First-principles data

hexagonal GaN (P63mc) with Sn substituting for 6.25% of the N atoms (2.7×10²¹ cm⁻³), periodic array of neutral dopants, at the undoped r2SCAN lattice, no spin-orbit coupling by TASK on r²SCAN geometries (remark: not checked against measurements) => theoretical mean energy of the lowest minority-channel dopant-induced gap band relative to the valence-band maximum 1.09 eV, theoretical bottom of the lowest-lying minority-spin impurity band within the bandgap, relative to the VBM 0.50 eV, theoretical top of the lowest minority-spin impurity-derived gap band above Ev 1.38 eV, fractional occupancy of the lowest in-gap impurity band in the minority spin channel 100 %, Sn weight of the lowest minority-spin impurity band in the band gap 35 %, weight of the lowest minority-spin in-gap impurity band on the atoms neighboring Sn 31 %